LuMn2 (space group Cmcm) | r2SCAN meta-GGA | bulk elastic modulus: 59 GPa
TiCoSi (space group P-62m, No. 189) | r2SCAN meta-GGA | bulk elastic modulus: 182 GPa
Sc6In2BO (space group Fm-3m) | r2SCAN meta-GGA | bulk elastic modulus: 94 GPa
pyrochlore Gd<sub>2</sub>Ru<sub>2</sub>O<sub>7</sub> | r2SCAN meta-GGA | bulk elastic modulus: 206 GPa
Ag<sub>2</sub>Te<sub>2</sub>Se (space group C2/m, No. 12) | r²SCAN+rVV10 | bulk elastic modulus: 60 GPa
PdP3 (space group Im-3) | r2SCAN meta-GGA | bulk elastic modulus: 115 GPa
CsMo(SO<sub>4</sub>)<sub>2</sub> (space group P-3, No. 147) | r²SCAN+U | bulk elastic modulus: 27 GPa
CuInTiSe3 (space group P21/m) | r2SCAN meta-GGA | bulk elastic modulus: 37 GPa